Calculated properties

compound & space group & theory & result \\
\hline
Pt2RhGe & Fmmm & r2SCAN & electrons per atom (filled shells, Pt 5d) 8.9; band centre from the Fermi level (filled shells, Pt 5d) -3.67 eV; electrons per atom (filled shells, Rh 4d) 8.3; band centre from the Fermi level (filled shells, Rh 4d) -2.73 eV; electrons per atom (filled shells, Ge 4s) 1.4; band centre from the Fermi level (filled shells, Ge 4s) -9.70 eV \\
monoclinic C$_{13}$H$_{15}$N$_{3}$O$_{3}$ & No. 9 & r2SCAN+rVV10 & electrons per atom (filled shells, N 2p) 3.9; band centre from the valence band top (filled shells, N 2p) -4.60 eV \\
monoclinic BiNaSiS$_{4}$ & No. 14 & r2SCAN & electrons per atom (filled shells, Bi 6s) 2.0; band centre from the valence band top (filled shells, Bi 6s) -9.60 eV; electrons per atom (filled shells, Bi 6p) 2.1; electrons per atom (filled shells, Si 3p) 2.2; electrons per atom (filled shells, S 3p) 4.7; band centre from the valence band top (filled shells, S 3p) -1.94 eV \\
monoclinic In$_{3}$AsTe$_{3}$ & No. 8 & r2SCAN+rVV10 & electrons per atom (filled shells, In 5s) 1.1; band centre from the valence band top (filled shells, In 5s) -6.42 eV; electrons per atom (filled shells, In 5p) 1.7; electrons per atom (filled shells, As 4s) 1.5; band centre from the valence band top (filled shells, As 4s) -11.23 eV; electrons per atom (filled shells, As 4p) 3.7 \\
Rb2ScPaSe4 & P2/m & r2SCAN+rVV10 & electrons per atom (filled shells, Rb 4p) 6.0; band centre from the Fermi level (filled shells, Rb 4p) -12.74 eV; electrons per atom (filled shells, Sc 3d) 1.6; electrons per atom (filled shells, Pa 6d) 2.6; electrons per atom (filled shells, Pa 5f) 1.8; band centre from the Fermi level (filled shells, Pa 5f) -1.17 eV \\
monoclinic C$_{4}$H$_{4}$FN$_{3}$O & No. 14 & r2SCAN+rVV10 & electrons per atom (filled shells, C 2p) 2.1; band centre from the valence band top (filled shells, C 2p) -6.23 eV; electrons per atom (filled shells, H 1s) 0.5; band centre from the valence band top (filled shells, H 1s) -7.54 eV; electrons per atom (filled shells, O 2p) 4.7; band centre from the valence band top (filled shells, O 2p) -3.10 eV \\
monoclinic EuLaBr$_{4}$ & No. 15 & r2SCAN+rVV10 & electrons per atom (filled shells, Eu 4f) 7.0; band centre from the Fermi level (filled shells, Eu 4f) -1.48 eV; electrons per atom (filled shells, Br 4p) 5.3; band centre from the Fermi level (filled shells, Br 4p) -5.99 eV \\
monoclinic Mn$_{3}$KCs$_{2}$F$_{12}$ & No. 15 & r2SCAN+U & electrons per atom (filled shells, F 2p) 5.7; band centre from the valence band top (filled shells, F 2p) -3.70 eV \\
tetragonal LiRbTeO$_{4}$ & No. 82 & r2SCAN & electrons per atom (filled shells, O 2p) 5.1; band centre from the valence band top (filled shells, O 2p) -1.17 eV \\
trigonal UInRbBr$_{6}$ & No. 163 & r2SCAN+U & electrons per atom (filled shells, Rb 4p) 6.0; band centre from the valence band top (filled shells, Rb 4p) -10.30 eV; electrons per atom (filled shells, In 5s) 1.9; band centre from the valence band top (filled shells, In 5s) -2.08 eV; electrons per atom (filled shells, In 5p) 0.8; electrons per atom (filled shells, U 6d) 2.2 \\
Sc6Ir5Ga & Immm & r2SCAN & electrons per atom (filled shells, Sc 3d) 1.9; band centre from the Fermi level (filled shells, Sc 3d) -2.79 eV; electrons per atom (filled shells, Ir 5d) 8.1; band centre from the Fermi level (filled shells, Ir 5d) -3.03 eV; electrons per atom (filled shells, Ga 4s) 1.3; band centre from the Fermi level (filled shells, Ga 4s) -7.00 eV \\
triclinic C$_{8}$H$_{16}$CdCl$_{4}$N$_{6}$O$_{2}$ & No. 2 & r2SCAN+rVV10 & electrons per atom (filled shells, N 2p) 3.6; band centre from the valence band top (filled shells, N 2p) -5.49 eV; electrons per atom (filled shells, H 1s) 0.6; band centre from the valence band top (filled shells, H 1s) -5.88 eV; electrons per atom (filled shells, Cl 3p) 5.7; band centre from the valence band top (filled shells, Cl 3p) -1.02 eV \\